[DFT-PBEsol] HfMoO5 (Amm2, #38) (remark: doubtful: it includes the strain energy of another functional's geometry): heat of formation = -2.57 eV per atom